Formula; Space group; System; Theory; Result
ZrSiO4; Pmc21; -; PBE0; calculated minimum vertical band gap 7.259 eV
ordered Cd0.5Hg0.5Se0.25Te0.75; Pmm2, orthorhombic; -; TASK; calculated energy gap 0.61 eV
SiGe; Pmma; -3% biaxial strain in the (100) plane; PET-OMAD-S (machine-learned potential); volume per atom 20.4 Å^3/atom
tantalum niobium nitride (Ta2NbN3); P-62m, hexagonal; -1% biaxial strain in the (0001) plane; PET-MAD-S 1.6 (machine-learned potential); volume per atom 10.6 Å^3/atom